In2AlN3 in Imm2, -2.4% uniaxial strain along [001] / DFT (PBEsol) (remark: without LO-TO splitting) / top optical phonon 674 cm⁻¹